Calculated properties

Calculations on a film of pyrite-type PdAs2(100) on hexagonal Dy(0001) with r²SCAN+rVV10 yield a W_sep of 3.22 J/m^2, a shortest interatomic distance across the interface of 2.66 Å and a work function difference (PdAs2 minus Dy) of 1.59 eV. With r²SCAN+rVV10, we obtain for a film of orthorhombic Ag2GeS3(110) on orthorhombic YF3(010) a W_sep of 0.28 J/m^2, a shortest interatomic distance across the interface of 1.92 Å and an interface dipole (ID) of 0.42 eV. With r²SCAN+rVV10, we obtain for P63/mmc BaAgP(10-10) on I41/amd ZrSiO4(110) a W_sep of 0.49 J/m^2, a shortest interatomic distance across the interface of 2.27 Å and an interface dipole (ID) of -0.49 eV. Calculations on a film of tetragonal Ni3P(110) on tetragonal AgAlSe2(101) with r²SCAN+rVV10 (remark: this method failed a lab check: work of separation) yield a W_sep of 1.07 J/m^2. Calculations on P-6m2 TaN(10-10) on P-4m2 InGaSb2(100) [zincblende (110)] with r²SCAN+rVV10 (remark: this method failed a lab check: work of separation) yield a W_sep of 0.53 J/m^2. Calculations on P63/mmc MoSe2(0001) on I4/mmm Sm2O2Te(101) with r²SCAN+rVV10 yield a W_sep of 0.50 J/m^2, a shortest interatomic distance across the interface of 3.09 Å and an interface dipole (ID) of 1.36 eV. With r²SCAN+rVV10, we obtain for the interface between Al(001) and Al2O3(0001) (corundum structure) (remark: this method failed a lab check: a work of adhesion's change between two substrates) a W_sep of 0.91 J/m^2, an adhesion energy W_ad (capped at twice the metal's surface energy) of 0.91 J/m^2 and an angle of contact of 104 degrees. As measured, Al on Al2O3 (α) has a work of adhesion of 0.9 J/m² (single crystal, liquid metal, approximate value). With r²SCAN+rVV10, we obtain for Pa-3 CuS2(110) on I4/mcm Ta5Si3(110) a W_sep of 4.05 J/m^2, a shortest interatomic distance across the interface of 2.27 Å and a work function difference (CuS2 minus Ta5Si3) of 1.20 eV.